Computed values

amorphous multicomponent oxide with In, Ga and Zn cations in a mole ratio of 4:1:1, O atom (bonded to 1 In, 1 Ga and 2 Zn at 1.93 to 2.13 Å), defect-free, quenched sample 4 by r²SCAN with semicore states (remark: such values missed their lab check; a learned potential made the glass) → quadrupole coupling C_Q of ¹⁷O 2.30 MHz
a-InGaZnO4 obtained at a quenching rate of 3 K ps⁻¹, O atom (bonded to 2 Ga and 1 Zn; 3.36 Å from the defect) at interstitial H (charge -1; as H on metal; nearest metals Zn at 1.8 Å, In at 2.0 Å, Zn at 2.1 Å, Ga at 3.1 Å and Ga at 3.4 Å) by DFT (r2SCAN) (remark: such values missed their lab check; a learned potential made the glass; usually not the lowest form at this charge; includes a lasting rearrangement of the glass) → quadrupole coupling C_Q of ¹⁷O 4.71 MHz, field-gradient asymmetry η 0.67
amorphous In-Zn oxide (In:Zn = 1:1), O atom (bonded to 3 In and 1 Zn; 3.52 Å from the defect) at interstitial H (charge +1; as a hydroxyl; nearest metals Zn at 2.4 Å, In at 2.5 Å, Zn at 2.6 Å, In at 2.7 Å and Zn at 2.7 Å) by LAK on r²SCAN geometries (remark: such values missed their lab check; a learned potential made the glass; includes a lasting rearrangement of the glass) → quadrupole coupling C_Q of ¹⁷O -1.61 MHz
amorphous multicomponent oxide with In, Ga and Zn cations in a mole ratio of 1:3:6, O atom (bonded to 4 Zn at 1.92 to 2.02 Å), defect-free, quenched sample 2 by DFT (r2SCAN) (remark: such values missed their lab check; a learned potential made the glass) → quadrupole coupling C_Q of ¹⁷O 0.72 MHz, field-gradient asymmetry η 0.70